{"formula": "TiNbRu", "sg": "I4mm", "xc": "PET-MAD-S 1.6 (machine-learned potential)", "modulus of rigidity (Hill average) [GPa]": 85.37, "Hill Young's modulus E_H [GPa]": 218.6, "stiffness matrix element C11 [GPa]": 299.0, "stiffness matrix element C12 [GPa]": 112.0, "stiffness matrix element C13 [GPa]": 110.8, "stiffness matrix element C33 [GPa]": 235.3}
{"formula": "AgCu₂Hf₃", "sg": "Cmm2, orthorhombic", "xc": "PET-MAD-S 1.6 (machine-learned potential)", "E_f [eV atom⁻¹]": -0.11}